Formula & Symmetry & System & Method & Remark & Result \\
\hline
Mn$_7$S$_3$Te$_4$ & Imm2 & in the Zn$_7$S$_3$Te$_4$ lattice & MACE-MPA-0 (machine-learned potential) & - & lowest optical phonon frequency at Γ (imaginary shown as negative) 18.08 1/cm \\
TiAgAu & I4mm & - & BEEF-vdW & - & V/N 17.6 Å^3/atom \\
ZrSe$_5$ & Cmcm & - & PET-OMAD-S+D3(BJ) (machine-learned potential) & without LO-TO splitting & ω$_{max}$(Γ) 301 1/cm \\
Pd$_3$B$_2$ & R$\bar{3}$c & - & GGA-PBEsol & - & B$_0$ 200 GPa \\